Computed values

one N atom replacing one O atom in amorphous In-Ga oxide (In:Ga atomic ratio 1:5) by DFT (r2SCAN) (remark: a learned potential made the glass; not checked against measurements, and a related check on crystals missed; the sites that gave a value needn't be typical) => standard deviation over sites of the reaction energy of filling the O vacancy (from ½N2, charge +2 when empty and -1 when filled, Fermi level at the conduction band minimum) 1.08 eV